[r²SCAN] an O vacancy with added 2 H near the interface of orthorhombic Hf0.5Zr0.5O2(100) on amorphous Al2O3, 0.7 Å into the amorphous Al2O3 from interface 1 (remark: one site in one model; a metastable level in HSE06; the passivant doesn't stay bonded at the defect; the same calculation in HSE06 missed its lab check): transition level above valence band of orthorhombic Hf0.5Zr0.5O2 (+4/+3) = 3.37 eV